formula	space group	case	method	remark	result
the reaction Ru(C2H4)Cl3* → RuCl3* + C2H4* on Ru(0001)	-	-	harmonic transition-state theory on RPBE//rev-vdW-DF2	further bonds break past the saddle	log10(k1/s⁻¹), forward step, T = 200 °C 7.2; log10(k1/s⁻¹), forward step, T = 300 °C 8.3; log10(k1/s⁻¹), forward step, T = 400 °C 9.0; 300 °C reverse rate constant per site at unit coverages, log10(k/s⁻¹) 8.7
titanium nitride(153) slab	Fm-3m, No. 225	unreconstructed, vicinal to N-ended (111), second lowest-energy edge termination in PBEsol at midway chemical potentials, whose least coordinated atom is N with 2 neighbours, stoichiometric	RPBE on rescaled PBEsol geometries	not checked against measurements; a single point with large forces left, so relaxing it would change the energy; may include a rearrangement that the flat terrace's cell can't make	surface energy per unit area (chemical potentials midway between the pure elements' limits) 3.03 J m⁻²
AlH(CH3)2* → Al(CH3)2* + H* on the Al-terminated Al3Ta(110) surface	-	-	RPBE//rev-vdW-DF2	the top lies below the separated reactants or products	activation energy from the adsorbed reactant 0.45 eV; apparent activation energy relative to the gas-phase reactant -0.56 eV
Si(100)-2×1 with each dimer capped by one NH2 and one H and all NH2 aligned along one side of the row	-	etch step (*Si)2(*SiH)Si(NH2) + HF(g) + H2O(g) → (*Si)2(*SiH)SiF + H2O(g) + NH3(g) (HF replacing NH2, with H2O as the proton's relay), 1.18 nm² supercell	transition-state theory on HSE06-D3(BJ)//r2SCAN+rVV10	r2SCAN+rVV10 missed its lab check on barriers	log₁₀ of the surface reaction rate constant k (s⁻¹) from the adsorbed state at 25 °C 4.0; log₁₀ of the surface reaction rate constant k (s⁻¹) from the adsorbed state at 250 °C 7.6; log₁₀ of the surface reaction rate constant k (s⁻¹) from the adsorbed state at 600 °C 9.6
the reaction CuCl* → Cu* + Cl* on Al-terminated θ-CuAl2(001) precovered with 4.1 CH3 per nm²	-	1.46 nm² cell	optB88-vdW//rev-vdW-DF2	the same calculation in rev-vdW-DF2 missed its lab check on clean surfaces' barriers; the surface itself rearranges; an adsorbed state may be short-lived; it may split as it lands; no saddle, as the path falls straight to the products; the top lies below the separated reactants or products	barrier along the proposed path, relative to the adsorbed reactant -0.03 eV
amorphous InGaZnO4 quenched at 3 K/ps	-	O atom (bonded to 1 In, 1 Ga and 1 Zn; 3.05 Å from the defect) at an O vacancy holding one H (charge -1; as H on metal; the missing O was bonded to 2 Ga and 1 Zn; nearest metals Zn at 1.4 Å, Ga at 1.4 Å, Ga at 2.0 Å, Zn at 3.4 Å and Zn at 3.7 Å)	r2SCAN	not checked against measurements; a learned potential made the glass; it may ionize in a larger cell; metals trap two of the electrons, and in HSE06 such forms are almost never as stable as charge +1; without the cell's charged background, about 0.2 eV higher per unit of positive charge; with the core hole its sign may differ	O 1s XPS binding energy shift (initial-state approximation) referenced to the mean of all O sites in the defect-free film -0.45 eV; initial-state O 1s core-level shift (CLS) from the same atom's binding energy in the pristine structure -0.22 eV
dissociation of SiH2I2* into SiH2I* and I* on Si-terminated hexagonal MoSi2(10-11)	-	-	r2SCAN+rVV10//rev-vdW-DF2	not checked against measurements; the surface itself rearranges	energy of reaction with all species adsorbed separately -1.54 eV
gaseous Ta(NEtMe)2	-	name: bis(ethylmethylamido)tantalum	ωB97M-V//ωB97X-D3(BJ)	-	Ta 6s contribution to the hole orbital after ionisation without geometry relaxation 53 %; Ta 5d contribution to the hole orbital after ionisation without geometry relaxation 40 %; root-mean-square radius of the orbital emptied on vertical ionisation 1.9 Å
amorphous oxide with a metal composition of In:Ga:Zn = 2:1:2	-	O atom (bonded to 2 In and 1 Zn at 2.15 to 2.16 Å), quenched structure 3, no defects	r2SCAN	such values missed their lab check; a learned potential made the glass	¹⁷O C_Q 2.96 MHz; electric field gradient asymmetry parameter 0.24
rhodium aluminide	Pm-3m, No. 221	nitrogen interstitial, P_N2 = 1 bar, solid solution only, compounds not considered	r2SCAN	not checked against measurements	log10 of the nitrogen solubility (atoms per host atom) at 100 °C -44.1; log10 of the nitrogen solubility (atoms per host atom) at 400 °C -26.2; log10 of the nitrogen solubility (atoms per host atom) at 800 °C -17.8
antipolar orthorhombic (Pbca) ZrO2 with Ca on 3.12% of the cation sites and compensating vacancies on 1.56% of the O sites	-	clamped to the polar phase's (001) plane at 0% biaxial strain, in its own lowest orientation, one quasi-random Zr31CaO63 cell	r2SCAN+rVV10	-	mean Ca charge state from Bader partitioning, positive for electron loss 1.58 e; mean Zr charge state from Bader partitioning, positive for electron loss 2.69 e; mean O charge state from Bader partitioning, positive for electron loss -1.35 e
AlN(0001), with three F for every four top Al atoms	-	etch step *AlF2 + HF(g) → *AlF2-F + H (on 1 N) (HF splitting its H-F bond), 1.00 nm² supercell	RPBE//r2SCAN+rVV10	not checked against measurements; other bonds change too; the polar slab has an unscreened field; the product isn't quite the equation's	energy of the product state with respect to the non-interacting reactants -0.45 eV